Computed values

Task: estimate the GGA-PBEsol result for ReCoSi2 [P21].
Answer: lattice constant a 4.643 Å, cell parameter along the b axis 4.552 Å, c-axis length 4.656 Å, density 10.17 g/cm^3, mean nearest-neighbour (NN) spacing 2.322 Å and β angle of the conventional unit cell 90.51 °

Q: What does GGA-PBEsol give for ordered W₀.₇₅Mo₀.₂₅O₃ [Pmm2, no. 25] (-4.5% biaxial strain in the (001) plane, other dimensions held) (remark: doubtful: the gap is so narrow that the bands may be inverted)?
A: The hole effective mass mh* harmonically averaged over directions is 1.496 m0.

Task: estimate the PW91 result for WMoO6 [P21] (-0.75% uniaxial strain along [010]) (remark: doubtful).
Answer: average electron effective mass 0.52 m0

Task: estimate the GGA-PBEsol result for Ca₃La₃Sn₂ [Pmmm, no. 47].
Answer: V/N 31 Å³/atom

Task: estimate the GGA-PBEsol result for BiScO₃ [Pnma, no. 62].
Answer: density 7.749 g/cm^3, mean nearest-neighbour (NN) spacing 2.140 Å, lattice constant a 5.842 Å, cell parameter along the b axis 8.001 Å, c-axis length 5.537 Å and closest interatomic contact involving bismuth 2.246 Å

Task: estimate the GGA-PBE result for CsCl-type MnHg [Pm-3m] (remark: not the ground state).
Answer: net spin moment 2.0 μB per atom

Q: What does HSE06@PBE give for ZrGeSi₄N₈ [Pm, no. 6] (+1% uniaxial strain along [001])?
A: The calculated energy gap is 3.8 eV.

Q: What does PET-OMat-S (machine-learned potential) give for CdZn3Te4 [Cm] (-0.75% biaxial strain in the (001) plane)?
A: The strain energy is 0.693 meV/atom and the average in-plane stress (tensile positive) is -0.476 GPa.

Task: estimate the r2SCAN+D4 result for calcite CaCO₃ (+1.6% biaxial strain in the (0001) plane, other dimensions held).
Answer: average electron effective mass 1.73 m0

Q: What does PET-OMat-S (machine-learned potential) give for LiCuB2Si2 [P-3m1]?
A: The formation energy per atom is 0.2 eV atom⁻¹.

Q: What does PET-OMat-S+D3(BJ) (machine-learned potential) give for Ta3VO10 [Pm] (-0.8% biaxial strain in the (001) plane)?
A: The V/N is 13 Å³/atom.

Q: What does PET-OMat-S (machine-learned potential) give for ZrPbH₃ [Cmcm, no. 63]?
A: The formation energy per atom is -0.1 eV atom⁻¹.

Task: estimate the GGA-PBE result for CuWO₄ [P1̄, no. 2] (-1.5% biaxial strain in the (010) plane).
Answer: longest Cu–neighbour distance in the first coordination sphere 1.990 Å and out-of-plane strain ε⊥ for the (010) orientation 1.026 %

Q: What does GGA-PBE give for cubic perovskite SrNbO₃ (-2.25% biaxial strain in the (001) plane)?
A: The DOS within ~0.2 eV of EF is 0.239 states/eV per atom, the strain energy is 16.29 meV/atom and the average in-plane stress (tensile positive) is -9.211 GPa.

Task: estimate the PET-MAD-S 1.6+D3(BJ) (machine-learned potential) result for ScSbSe2Te [R3m].
Answer: V/N 27 Å³/atom

Q: What does GGA-PBE give for ordered W₀.₅Mo₀.₅Si₂ [C2/m, no. 12]?
A: The DOS within ~0.2 eV of EF is 0.088 states/eV per atom.